CaRhAl5 (#123), point defect Ga_Al (12-fold site), substitution level 1/20
functional: rev-vdW-DF2
remark: doubtful
density of states within about 0.4 eV of the Fermi level: 0.346 states/eV per atom

Pt3NiAl2 (#12)
functional: optB88-vdW
density of states within about 0.4 eV of the Fermi level: 0.419 states/eV per atom

La2Au3ZnGa4 (#115), point defect H_i⁰, 30-site supercell
functional: HISS
density of states within about 0.4 eV of the Fermi level: 0.330 states/eV per atom

Hf3Co2CuAu2 (#40)
functional: PBEsol
density of states within about 0.4 eV of the Fermi level: 0.679 states/eV per atom
energy of mixing from Hf3Co2Au3 and Hf3Co2Cu3 in the P-62m structure: -7.245 meV/atom

InNiSb (F-43m), neutral In vacancy, 24-atom cell
functional: PBEsol
remark: doubtful
density of states within about 0.4 eV of the Fermi level: 0.428 states/eV per atom

Nb4Mo5 (#164), point defect Ti_Nb (next to 8 Mo and 6 Nb), substitution level 1/16
functional: HSE06
density of states within about 0.4 eV of the Fermi level: 0.500 states/eV per atom

PdAu5 (#10)
functional: PBEsol
density of states within about 0.4 eV of the Fermi level: 0.305 states/eV per atom

Pt5Al (#65), point defect Ni_Pt (site 1 of 3), substitution level 1/30
functional: PBEsol
density of states within about 0.4 eV of the Fermi level: 0.729 states/eV per atom
spin polarisation near the Fermi level: -2.87 %
net spin moment of the cell: 1.094 μB
largest spin moment on one atom: 0.489 μB

Y4SbAsSe2 (#10), point defect V_Y⁰ (next to 2 As, 1 Sb and 3 Se), 32-site supercell
functional: PBEsol
density of states within about 0.4 eV of the Fermi level: 0.286 states/eV per atom

SmZn2Al2 (#139)
functional: HSE06
remark: not the ground state
density of states within about 0.4 eV of the Fermi level: 0.536 states/eV per atom
spin polarisation near the Fermi level: 42.96 %
largest spin moment on one atom: 5.796 μB

Sr2Zn3InAl4 (#21)
functional: r²SCAN+rVV10
density of states within about 0.4 eV of the Fermi level: 0.303 states/eV per atom

Zr3Fe2Si3 (Cmcm)
functional: vdW-DF2
density of states within about 0.4 eV of the Fermi level: 0.849 states/eV per atom

TaNbNi (Fmmm), neutral Ta vacancy, 36-atom cell
functional: HISS
density of states within about 0.4 eV of the Fermi level: 0.674 states/eV per atom

Ag5Al7 (#6)
functional: LDA
density of states within about 0.4 eV of the Fermi level: 0.320 states/eV per atom

half-Heusler YbNiSb, point defect Al_Ni, substitution level 1/8
functional: EV93
remark: 4f moments left out
density of states within about 0.4 eV of the Fermi level: 0.751 states/eV per atom
net spin moment of the cell: 0.001 μB
largest spin moment on one atom: 0.000 μB

AgGa4Al3 (#2)
functional: PBEsol
density of states within about 0.4 eV of the Fermi level: 0.393 states/eV per atom

LaZnSi (I41md)
functional: HSE06
density of states within about 0.4 eV of the Fermi level: 0.501 states/eV per atom

Ti4BiN2S (#187), point defect Ti_Bi⁰, 32-site supercell
functional: LDA
density of states within about 0.4 eV of the Fermi level: 0.581 states/eV per atom

ScZr9In2 (#123), point defect Cd_In, substitution level 1/8
functional: r2SCAN
density of states within about 0.4 eV of the Fermi level: 1.035 states/eV per atom

V3Co13 (#38), point defect H_i⁰, 32-site supercell
functional: PBEsol
remark: doubtful
density of states within about 0.4 eV of the Fermi level: 1.234 states/eV per atom
net spin moment of the cell: 20.07 μB
largest spin moment on one atom: 1.393 μB

SrLaGe4 (#119), point defect Sr_La⁰, 30-site supercell
functional: HSE06
density of states within about 0.4 eV of the Fermi level: 0.260 states/eV per atom

Ta4MoS3Se7 (#8), point defect N_S (site 1 of 3), substitution level 1/9
functional: r²SCAN+SOC
density of states within about 0.4 eV of the Fermi level: 0.454 states/eV per atom

Ta2GaC MAX phase (P63/mmc), Pb substituting for Ta, 1 in 16
functional: HSE06
density of states within about 0.4 eV of the Fermi level: 0.304 states/eV per atom

SrPt2As2 (P21/c), (010) surface, 4.5 Å film
functional: r2SCAN
density of states within about 0.4 eV of the Fermi level: 0.400 states/eV per atom